Computed values

formula & symmetry & case & method & remark & theoretical smallest direct gap [eV] & experiment \\
\hline
C$_{8}$H$_{8}$BrNO$_{2}$ & P2$_{1}$ & - & DD-RSH-CAM & - & 5.131 & - \\
ordered In$_{0.6}$Al$_{0.4}$P$_{0.2}$Sb$_{0.8}$ & Cm & shear strain of +3% between the [010] and [001] directions & DD-RSH-CAM & - & 0.756 & - \\
CdBAsO$_{5}$ & P3$_{1}$21 & constrained to the CaBAsO$_{5}$ lattice & HSE06 & - & 3.166 & - \\
ordered Hf$_{0.75}$Zr$_{0.25}$O$_{2}$ & I-42m & (001) in-plane biaxial strain of +1% & HSE06@PBE & - & 6.361 & - \\
Si & C2/m & (010) in-plane biaxial strain of +1.2% & evGW@r²SCAN & - & 1.472 & unstrained Si (Fd-3m): smallest direct gap 3.4 eV (298 K, at Γ) \\
GeSiO4 & C2221 & +1% biaxial strain in the (010) plane & HSE06@PBE & - & 6.316 & - \\
RbYIn$_{2}$Br$_{6}$ & R3 & constrained to the RbYIn$_{2}$Cl$_{6}$ lattice & r2SCAN & doubtful: it relaxed to a cell whose proportions differ from the given one's by over 8% & 3.189 & - \\
AuCuS & Cmcm & - & HSE03 & - & 1.119 & - \\
ordered MgS$_{0.125}$Se$_{0.875}$ & P3m1 & (0001) in-plane biaxial strain of -1.5% & evGW0@r²SCAN & - & 4.505 & - \\
RbLiSnF$_{6}$ & P312 & - & GW (G0W0@PBEsol) & - & 9.959 & - \\
C$_{17}$H$_{15}$NO$_{4}$ & P1 & at 3 GPa & DD-RSH-CAM & - & 4.681 & - \\
AlB2P2Sb & P3m1 & - & HSE06 & - & 1.344 & - \\
Cs$_{5}$AuO$_{2}$Te & P4/mmm & [001] axis strained by +1.5%, remaining dimensions unchanged & SCAN+rVV10 & - & 1.305 & - \\
CdHfN2 & P3m1 & - & SCAN+rVV10 & - & 1.416 & - \\
InAl$_{2}$N$_{3}$ & Amm2 & - & TASK & - & 2.803 & - \\
BaGe$_{4}$O$_{9}$ & P321 & (11-20) in-plane biaxial strain of -1.6% & r2SCAN & - & 4.089 & - \\